GaIn2As3 [#4], neutral interstitial As, relative to the pure elements, supercell of 24 atoms by r²SCAN => formation enthalpy 2.48 eV
Ga3NPAs [P3m1], neutral As vacancy (site 1 of 2), 36-atom cell, from the pure elements by r2SCAN+D3(BJ) => formation enthalpy 2.27 eV
Cd2HgZnTe4 [Pm], neutral Te vacancy (next to 3 Cd and 1 Zn), 32-atom cell, from the pure elements by GGA-PBEsol => formation enthalpy 2.35 eV
AlZr4C2Sb [#187], neutral Sb vacancy, relative to the pure elements, supercell of 32 atoms by r²SCAN => formation enthalpy 1.90 eV